amorphous InGaZnO4, In atom (bonded to 6 O at 2.05 to 2.50 Å), quenched structure 4, no defects; LAK on r2SCAN geometries (remark: such values missed their lab check, which had only other elements; a learned potential made the glass); quadrupole coupling C_Q of ¹¹⁵In: -119 MHz
a-SiO2 in the dried state (surface concentration of free OH: 1.4/nm²) with Si sites that are strained and exposed, reaction MoOCl4 → MoOCl4* (with its Mo=O added across a bond of the surface's Si, which opens), at a gas pressure of 10 Pa, in a 1.45 nm² simulation cell; transition-state theory on r2SCAN+rVV10 (remark: this method missed its lab check on sticking probabilities; one patch of a glass that a learned potential made; the slab has a lower form; with estimated vibrations); log10 of the prefactor of the reaction from the adsorbed state in s⁻¹ (250 °C): 13.0; log10 of the rate constant of the reaction from the adsorbed state in s⁻¹ (250 °C): 7.7